With PET-OMat-S (machine-learned potential), we obtain for HfWGa4 [F-43m] a longitudinal wave velocity of the polycrystalline aggregate of 3.365 km s⁻¹, a transverse sound velocity v_t of the polycrystalline aggregate of 0.620 km s⁻¹ and a Debye temperature from elastic constants of 83.66 K.
Calculations on Mo4Sn3PbO16 [R3] with DFT (PBEsol) yield a longitudinal wave velocity of the polycrystalline aggregate of 2.798 km s⁻¹, a transverse sound velocity v_t of the polycrystalline aggregate of 1.694 km s⁻¹ and a Debye temperature from elastic constants of 220.5 K.
Calculations on InAlGaP₂Sb [Cm, monoclinic] with PET-OMat-S (machine-learned potential) yield a longitudinal wave velocity of the polycrystalline aggregate of 4.739 km s⁻¹, a transverse sound velocity v_t of the polycrystalline aggregate of 2.655 km s⁻¹ and a Debye temperature from elastic constants of 298.4 K.
With DFT-LDA, we obtain for SrMg2In [F-43m] a longitudinal wave velocity of the polycrystalline aggregate of 4.050 km s⁻¹, a transverse sound velocity v_t of the polycrystalline aggregate of 2.319 km s⁻¹ and a Debye temperature from elastic constants of 261.2 K.